Simulation summary

CuAl(001) on cubic SrZrO3(110) by r2SCAN+rVV10 with HSE06 band edges (remark: this method failed a lab check: a barrier's change between two metals on one substrate) → electron barrier 0.683 eV, hole barrier 4.17 eV
Ir(111) on top of Pb-terminated PbTiO3(100) (tetragonal perovskite type) by r2SCAN+rVV10 (remark: this method failed a lab check: a work of adhesion's change between two substrates) → work of separation 1.03 J/m², work of adhesion (at most twice the metal's surface energy) 1.03 J/m², contact angle 130 degrees
film of WN(0001) on ScAlN2(100) [wurtzite (11-20)] by r2SCAN+rVV10 → shortest distance across 1.96 Å, interface dipole 0.716 eV
film of V(111) on hexagonal MoS2(0001) by r2SCAN+rVV10 (remark: this method failed a lab check: work of separation) → work of separation 2.20 J/m²
K3As(10-10) deposited on WSe2(0001), fit 2 by r2SCAN+rVV10 with HSE06 band edges → valence offset (film less substrate) 0.862 eV, conduction offset (film less substrate) 0.175 eV
W on top of AlAs(110) by r2SCAN with HSE06 band edges (remark: this method failed a lab check: a barrier's change between two contacts on one III–V crystal; this method failed a lab check: a barrier's change between two nitrides or other such compounds on Si or Ge) → electron barrier 0.576 eV, hole barrier 1.42 eV
film of Bi2Ru2O7(110) on rhombohedral GeTe(11-20) by r2SCAN+rVV10 → shortest distance across 1.84 Å, interface dipole 0.146 eV
film of TiSe2(0001) on PdTe(0001), fit 2 by r2SCAN+rVV10 → shortest distance across 3.32 Å
P4/mmm FeNi(100) on P21/m Zn3Mo2O9(001) by r2SCAN+rVV10 (remark: this method failed a lab check: work of separation) → work of separation 1.50 J/m²
a-Y0.6Al0.4O1.5/GaN insulator-semiconductor interface by dielectric-dependent PBE0 (remark: a learned potential made the glass) → calculated insulator gap 6.21 eV
film of CoPt(001) on YTaO4(001) by r2SCAN+rVV10 (remark: this method failed a lab check: work of separation) → work of separation 1.69 J/m²
film of ZrH2(101) on AgAlTe2(110) by r2SCAN+rVV10 (remark: this method failed a lab check: work of separation) → work of separation 0.991 J/m²
Pnma GeSe(100) on P63/mmc MoSe2(0001), fit 2 by r2SCAN+rVV10 with HSE06 band edges → valence offset (film less substrate) 0.414 eV, conduction offset (film less substrate) 0.345 eV
a-Ta0.8Hf0.2O2.4/4H-SiC insulator-semiconductor interface by dielectric-dependent PBE0 (remark: a learned potential made the glass) → calculated insulator gap 5.76 eV
film of rock-salt NbN(100) on body-centered cubic W(110), fit 4 by r2SCAN+rVV10 → work of separation 3.24 J/m², shortest distance across 2.33 Å, contact potential -1.71 eV
Immm Na2PtO2(001) on Fd-3m Si(100), fit 3 by r2SCAN+rVV10 with HSE06 band edges → valence offset (film less substrate) -0.980 eV, conduction offset (film less substrate) 1.09 eV